We ran rev-vdW-DF2 on a (001) thin film of Ba3Ag2Sn2 (around 8 Å in thickness, indices relative to the ordered structure's axes, outermost Sn exchanged for Pb) and found that its work function is 3.0 eV.